Calculated properties

When D019 Ti3Ga [P6_3/mmc, hexagonal] is calculated with DFT (r2SCAN), the electron-phonon resistivity at 300 K is 51.0 μΩ-cm. We ran DFT (r2SCAN) on ZrRuTe [F-43m, cubic] and found that its calculated min. direct gap is 1.46 eV and its calculated fundamental gap including spin–orbit effects is 1.39 eV.